{"compound": "Ca3Hf2ZrN6", "space_group": "C2/m", "system": "at 600 kelvin", "method": "DFT-r2SCAN", "frequency at which the normalised accumulated lattice thermal conductivity reaches 50% [cm-1]": 84, "frequency at which the normalised accumulated lattice thermal conductivity reaches 90% [cm-1]": 316}
{"compound": "MgCdSi2As4", "space_group": "I-4", "system": "at 300 kelvin", "method": "DFT-r2SCAN", "cubic-to-harmonic force ratio in percent at classical thermal displacements": 17, "percent of heat-carrying phonon scattering due to four-phonon processes": 11, "percentage contribution of tunneling to thermal conductivity": 1}
{"compound": "Ag6SbAsS6", "space_group": "R3", "method": "DFT-r2SCAN", "mean atomic volume [A^3/atom]": 22.3}
{"compound": "wurtz-kesterite Li2ZnGeSe4", "system": "at 300 kelvin", "method": "DFT-r2SCAN", "κL along a in a single 100 nm grain [W/m-K]": 2.5, "κL ∥ b (within one 100 nm grain) [W/m-K]": 2.2, "c-axis κph within one 100 nm crystallite [W/m-K]": 2.3}
{"compound": "Li2VO(SO4)2", "space_group": "I4cm", "method": "r2SCAN+U", "upper-bound estimate of the polarization reversal barrier Eb [meV per atom]": 97.8}
{"compound": "wolframite-type ScNbO4", "space_group": "P2/c", "method": "DFT-r2SCAN", "root-mean-square displacement of scandium atoms along a at 298 K [Å]": 0.069, "Sc rms displacement from equilibrium along b, ⟨u_b²⟩^(1/2), at 298 K [Å]": 0.075, "√⟨u_c²⟩ of Sc at 298 K [Å]": 0.070, "root-mean-square displacement of niobium atoms along a at 298 K [Å]": 0.064, "Nb rms displacement from equilibrium along b, ⟨u_b²⟩^(1/2), at 298 K [Å]": 0.062, "√⟨u_c²⟩ of Nb at 298 K [Å]": 0.060}
{"compound": "Lu3ScO6", "space_group": "R-3", "method": "DFT-r2SCAN", "static dielectric constant": 12.6}
{"compound": "Mo3Se4S2", "space_group": "P3m1", "method": "HSE06 + spin-orbit coupling", "intrinsic Seebeck coefficient at 600 K [uV/K]": -248, "intrinsic Seebeck coefficient at 900 K [uV/K]": -164}